DFT results

compound & symmetry & system & method & remark & result \\
\hline
gas-phase protolysis Pt(MeCp)(CH3)3 + N2H4 → Pt(NH2NH)(CH3)3 + MeCpH & - & MeCpH: 1-methylcyclopentadiene & transition-state theory with Eckart tunneling on ωB97M-V//ωB97X-D3(BJ) & this method missed its lab check on rates & log10 rate constant (cm3 molecule-1 s-1, 100 °C, high-P limit) -31.6; log10 rate constant (cm3 molecule-1 s-1, 200 °C, high-P limit) -28.1; log10 rate constant (cm3 molecule-1 s-1, 300 °C, high-P limit) -25.8; log10 rate constant (cm3 molecule-1 s-1, 400 °C, high-P limit) -24.2 \\
electron-impact ion-pair formation from gas-phase GaBr$_{3}$(CO) producing GaBr$_{3}$⁻ and CO⁺ & - & - & ωB97M-V//ωB97X-D3(BJ) & not checked against measurements & thermodynamic threshold energy at 0 K 12.42 eV \\
bare Ru(0001) & - & surface Ru atom (bonded to 9 Ru, and to I and Hf of the adsorbate; 0.1 Å above the adsorbate-free surface's top heavy atom; one of 2 alike) beside intact adsorbed HfI4, coverage 0.99 per nm² & RPBE ΔSCF on r2SCAN+rVV10 geometries & its lab check passed, but had no case like this; partly dissociated, with a bond stretched by over 18% & Ru 3d5/2 BE (vs. E$_{F}$, one-point calibration to experiment) 279.65 eV; ΔBE(Ru 3d5/2) vs. the substrate peak -0.35 eV \\
reaction Ti(CH3CH(CH2)CH3)CpCl2* → Ti(CH3C(CH2)CH3)CpCl2* + H* on Al-terminated γ-TiAl(110) & - & - & r2SCAN+rVV10//rev-vdW-DF2 & the same calculation in rev-vdW-DF2 missed its lab check; the energy of spin polarization is rev-vdW-DF2's; the barrier may be too low, as DFT didn't follow the whole path; the barrier may be far too high, as the path may not begin at the reactant's lowest pose; the slab's lower magnetic state isn't used & intrinsic activation energy of the surface step, from the adsorbed reactant 1.05 eV \\
low-cristobalite SiO$_{2}$(101) with 4.9 single silanol groups per square nanometre & - & reaction O-Hf(MeCp)2(OMe)* → O-HfH(MeCp)2* + H2C=O (β-hydride elimination; following O-H* + Hf(MeCp)2Me(OMe) → O-Hf(MeCp)2(OMe)* + CH4; the grafted Hf is bonded to one O of the surface), periodic surface cell, 1.63 nm² & transition-state theory on ωB97M-V//r2SCAN+rVV10 & not checked against measurements; a lower path may exist & log10 of the rate coefficient for crossing the barrier, in s⁻¹, at 100 °C -22.6; log10 of the rate coefficient for crossing the barrier, in s⁻¹, at 200 °C -15.1; log10 of the rate coefficient for crossing the barrier, in s⁻¹, at 300 °C -10.2; log10 of the rate coefficient for crossing the barrier, in s⁻¹, at 400 °C -6.8 \\
AlN & P6$_{3}$mc, No. 186 & magnesium on the aluminum sublattice at a threading screw dislocation with b = [0001], b = [0001], u = [0001], lowest-energy core of those found, linear defect density 1/(10.0 Å) & HSE06 on r2SCAN geometries & the same calculation in r2SCAN missed its lab check in Si & segregation energy to the dislocation with E$_{F}$ at VBM + 1.8 eV, sign chosen so that positive means attraction 2.19 eV; segregation energy to the dislocation with E$_{F}$ at VBM + 3.94 eV, sign chosen so that positive means attraction 1.91 eV \\
NiI adsorbed on Ni-terminated δ-Ni$_{2}$Si(100) (axes b < a < c) & - & - & rev-vdW-DF2 & - & q$_{Bader}$(ads) -0.28 e; change in work function due to adsorption of one adsorbate per 1.05 nm² -0.10 eV; top harmonic vibrational frequency of the adsorbed species 211 cm-1 \\
organosilicate glass (SiCOH) with two methyl groups to three Si (modelled as Si27C18O45H54) & - & reaction Si-O + CH3OH → Si-OCH3 + H-O of one molecule with one Si-O bond, at one 1.62 Å bond picked as typical, with the attacked Si bonded to 3 O and 1 C, and the leaving O to 2 Si at an angle of 150° to the bond, at the transition state & r2SCAN+rVV10 & the glass is a bond-switching model & magnitude of the imaginary frequency with all other glass atoms fixed 201 cm-1; Si···O separation of the attacked centre and the leaving atom 1.85 Å; Si(attacked)–O(molecule) distance 1.82 Å; distance of the transferred hydrogen atom from the molecule's oxygen atom 1.35 Å; O(leaving)–H(transferred) distance 1.09 Å \\